Calculations on gaseous Nb(vinyl)F4 (name: tetrafluoro(vinyl)niobium) with ωB97M-V//ωB97X-D3(BJ) yield a Nb 4d share of the extra electron's orbital in the relaxed anion of 72 %, a F 2p share of the extra electron's orbital in the relaxed anion of 15 %, a share of the extra electron's orbital in the relaxed anion that lies outside the free atoms' occupied shells of 7 % and a root-mean-square radius of the extra electron's orbital in the relaxed anion of 1.4 Å.
With ωB97M-V//ωB97X-D3(BJ), we obtain for gaseous Nb(SH)2 (name: bis(sulfanyl)niobium) (remark: a ground state's spin is unsure) a Nb 4d share of the extra electron's orbital in the relaxed anion of 85 %, a Nb 5s share of the extra electron's orbital in the relaxed anion of 4 % and a root-mean-square radius of the extra electron's orbital in the relaxed anion of 1.6 Å.